Computed values

According to r2SCAN meta-GGA, In8SnO8 in Fm-3m has a volume of 18 Å³ per atom. At the Boltzmann equation in r²SCAN level, SrTeO3 in C2/c (temperature: 300) shows a mean lattice thermal conductivity at 300 K by the Boltzmann equation in r2SCAN of 1.11 W/(m K), a lattice thermal conductivity in its worst direction at 300 K by the Boltzmann equation in r2SCAN of 0.86 W/(m K), a ratio of the best direction's lattice thermal conductivity to the worst's at 300 K by the Boltzmann equation in r2SCAN of 1.73, a mean width of the phonons, as a share of their frequency, in r2SCAN at 300 K of 4.0 % and a share of the lattice thermal conductivity that is tunnelling between modes in r2SCAN at 300 K of 27 %.